Calculated properties

r²SCAN gives Ga4B2As3Sb3 in P3m1 (+1% biaxial strain in the (0001) plane) (remark: without LO-TO splitting) a highest-frequency Γ mode without LO–TO splitting of 631 1/cm. r²SCAN gives MgB₂SeS₃ in Cm, No. 8 (biaxially strained by +2.25% in the (100) plane, cell otherwise fixed) (remark: without LO-TO splitting) a highest-frequency Γ mode without LO–TO splitting of 754 1/cm. GGA-PBEsol predicts that Ga₃AsP₂ in Cmc2₁, No. 36 (remark: without LO-TO splitting) has a highest-frequency Γ mode without LO–TO splitting of 370 1/cm. PET-OMat-S (machine-learned potential) gives InCu₂Ta in Fm3̄m, No. 225 ((110) in-plane biaxial strain of +3%) (remark: without LO-TO splitting) a highest-frequency Γ mode without LO–TO splitting of 184 1/cm.